{"compound": "ferroelectric LiTaO3", "space_group": "R3c", "system": "interstitial W", "method": "r²SCAN with HSE06 band edges", "remark": "a lower state may be missing; a further charge may be stable", "lowest stable charge [e]": 0.00}